Simulation summary

crystal  space group  method  remark  result
GeO8TiZr2  I-4, No. 82  DFT (PBEsol)  without LO-TO splitting  highest phonon wavenumber at q = 0 (without LO–TO splitting) 765 1/cm
AsHf2PRh2  P-4m2, No. 115  r2SCAN meta-GGA  -  lowest zone-centre optic mode frequency (negative when imaginary) 114.1 1/cm